Computed values

Compound	Case	Theory	Remark	ΔE_vac vs. the unmodified surface (referenced to the potential deep in the slab) [eV]
hydroxylated monoclinic HfO₂(1̄11) at 2.3 terminal and 2.3 bridging OH per 100 Å², after adsorbing 6.1 HF per 100 Å²	1.31 nm² surface cell	RPBE//r²SCAN+rVV10	a rebuilt layer, which a real surface needn't reach	0.18
Si(111), with one H on each top Si atom, after replacing 7.8 H per nm² by F	1.15 nm² cell	RPBE//r²SCAN+rVV10	r2SCAN+rVV10 missed its lab check on level shifts	1.79
rearranged model of F-containing a-SiO₂ with O replaced at an areal density of 4.1 nm⁻² by 2 F per O	1.45 nm² surface cell	rev-vdW-DF2//r²SCAN+rVV10	a rebuilt layer, which a real surface needn't reach; one patch of a glass that a learned potential made	0.10
initially bare amorphous Al2O3, after adsorbing 7.2 HCl per nm²	1.11 nm² cell	rev-vdW-DF2//r²SCAN+rVV10	a rebuilt layer, which a real surface needn't reach; one patch of a glass that a learned potential made	1.90